First-principles data

beta-Si3N4 (space group P6_3/m, #176), Mg_i, +2 charge state, excluding phonon scattering by free carriers, isotropic average; HSE06 (partly with r²SCAN force constants) + T-matrix and Boltzmann transport (remark: the same calculation in r2SCAN missed its lab check on dopants that give free carriers; the defect's scattering is probably a little low; this method makes the pure crystal's conductivity far too high; rough, as an atom is too loosely held to be harmonic); lattice thermal conductivity at 300 K for a defect concentration of 1 × 10¹⁷ cm⁻³: 204 W/(m K); 300 K lattice thermal conductivity at a defect density of 1E18 cm-3: 203 W/(m K); phononic thermal conductivity at 300 K with 1 × 10¹⁹ defects per cubic centimetre: 194 W/(m K); 300 K lattice thermal conductivity at a defect density of 1E20 cm-3: 145 W/(m K); lattice thermal conductivity at 300 K for a defect concentration of 1 × 10²¹ cm⁻³: 60.5 W/(m K)
wurtzite ZnO, Sn_Zn, direction-averaged, q = +2, n_def = 1e20 cm⁻³, carrier-phonon scattering not included; r²SCAN + T-matrix and Boltzmann transport (remark: this method missed its lab check on dopants that give free carriers; the defect's scattering is probably a little low; the change in the bonds probably reaches beyond the atoms calculated); phonon thermal conductivity at 300 K with defect-induced force-constant changes but no mass difference: 36.2 W/(m K)